First-principles data

Task: estimate the r2SCAN result for LaBr3Cl2O4 (space group C2/m, #12).
Answer: ρ 4.06 g/cm^3 and cohesive energy E_c 3.01 eV atom⁻¹

Task: estimate the DD-r2SCANH with spin-orbit coupling result for spinel Rh2ZnO4.
Answer: computed band gap 2.82 eV
In the lab, Rh2ZnO4 (Fd-3m) shows a band gap of 2.1 eV (normal spinel, approximate value, ligand-field gap).

Q: What does r2SCAN+rVV10 give for Hg5P2Cl4 (space group I-4, #82)?
A: The computed minimum vertical gap between the valence and conduction bands is 2.73 eV.

Task: estimate the r2SCAN result for Ir2FeNb (space group P4/mmm, #123).
Answer: volume 14.6 Å³/atom

Q: What does r2SCAN give for WNiP2 (space group P63/mmc)?
A: The volume is 13.4 Å³/atom.

Task: estimate the r2SCAN result for Mg2SiTe4 (space group Pnma, #62).
Answer: E_f -0.63 eV atom⁻¹

Task: estimate the r2SCAN result for PtScP (space group P-6m2, #187).
Answer: volume 17.0 Å³/atom

Task: estimate the r2SCAN+rVV10 result for BiSnK (space group P63mc, #186).
Answer: computed minimum vertical gap between the valence and conduction bands 0.22 eV

Task: estimate the r2SCAN result for rhombohedral RbGeBr3 (space group R3m).
Answer: ρ 3.66 g/cm^3, energy above the convex hull of competing phases 16 meV/atom and cohesive energy E_c 2.91 eV atom⁻¹

Task: estimate the r2SCAN+rVV10 result for BiSrS2Br (space group Pnma, #62).
Answer: volume 27.8 Å³/atom

Q: What does r2SCAN give for Al2TcMoSi2 (space group P4mm, #99)?
A: The net magnetization is 0.00 μB/atom.

Task: estimate the PBE result for Ga3Ca (space group Pm-3m, #221) (compare: mixture).
Answer: band-gap energy calculated with the Perdew–Burke–Ernzerhof functional 0.00 eV